Task: estimate the RPBE//PBE0-D3(BJ) result for the gas-phase reaction Ni(acac)2 → Ni(acac)(CH3) + CH3C(O)CHCO (acac: acetylacetonate) (remark: not checked against measurements; a ground state's spin is unsure).
Answer: reaction enthalpy at 298 K 240.0 kJ mol⁻¹

Task: estimate the r2SCAN result for Al,Ti-codoped polar orthorhombic (Pca2_1) HfO<sub>2</sub> with Al on 6.25% and Ti on 3.12% of the cation sites and compensating vacancies on 1.56% of the O sites (unstressed, one Hf<sub>29</sub>Al<sub>2</sub>TiO<sub>63</sub> SQS, uniform polarization inversion, SA-type oxygen displacement across the cation planes, Pbcm structure on the path) (remark: not checked against measurements).
Answer: energy barrier to polarisation reversal, ΔE<sub>b</sub> 165.4 meV per formula unit, ΔE(reversed − initial), same dopant site occupancy 11.6 meV per formula unit and c-axis spontaneous polarization, half the polarization change on switching 76.2 μC/cm2

Q: What does optB86b-vdW on r²SCAN geometries give for vacancy-assisted gold migration in cubic NiAl [Pm-3m, No. 221] (Al-site substitutional–vacancy pair, vacancy also on the Al site) (remark: the same calculation in r2SCAN missed its lab check)?
A: The E<sub>a</sub> for diffusion at constant c<sub>v</sub> is 2.10 eV.

Task: estimate the r2SCAN result for a tellurium substitutional in cubic W [Im-3m, No. 229].
Answer: ΔV<sub>rel</sub>, 216-site supercell 3.7 Å3, distance from the point-defect atom to the closest tungsten atom 2.80 Å and Bader net charge of the tellurium atom forming the defect -0.56 e

Q: What does r²SCAN+rVV10 give for layered hexagonal GaN co-doped with 16.7 cat% Mg and 8.33 cat% Nb, held flat (zero external stress, random alloy modelled by one Ga<sub>36</sub>Mg<sub>8</sub>Nb<sub>4</sub>N<sub>48</sub> SQS)?
A: The effective coordination number of Ga is 3.9, the mean bond length around Ga is 1.974 Å, the effective coordination number of Mg is 4.5, the mean bond length around Mg is 2.092 Å, the effective coordination number of Nb is 4.1 and the mean bond length around Nb is 1.992 Å.

Q: What does r²SCAN molecular dynamics give for one impact of a neutral 15 eV Ar atom on (100)-oriented Si slab with a 2×1 reconstruction and every dimer atom singly terminated by F (incident along the normal, on a line that passes 1.31 Å from Si 2.5 Å below the top and 0.63 Å from Si 3.9 Å below the top, slab at 0 K, depths below the host's highest atom, negative above it) (remark: one trajectory, not a mean)?
A: The kinetic energy of the projectile at t = 265.6 fs is 3.10 eV.

Task: estimate the scalar-relativistic r²SCAN result for an isolated pair of neutral Rh and In atoms (lowest electronic state found, positive if the In end is positive).
Answer: dipole moment at a separation of 0.35 Å -0.58 D, dipole moment at a separation of 0.4 Å -1.96 D, dipole moment at a separation of 0.45 Å -2.04 D, dipole moment at a separation of 0.5 Å -2.59 D, dipole moment at a separation of 0.6 Å 1.56 D and dipole moment at a separation of 0.7 Å 0.94 D

Task: estimate the LDA on r²SCAN+rVV10 geometries result for (0001)-oriented wurtzite ZnO between short-circuited oxygen-terminated RuO<sub>2</sub>(101) electrodes (8 cation planes thick, rutile RuO2 strained to fit the film, abrupt single-domain model) (remark: the same calculation in r2SCAN+rVV10 missed its lab check; carriers spilled into the film in r2SCAN+rVV10, so barriers and fields reflect a pinned band edge, not the interface; includes any change in the interface's bonding).
Answer: electron barrier with polarization pointing away from the electrode minus that with it pointing toward the electrode 1.08 eV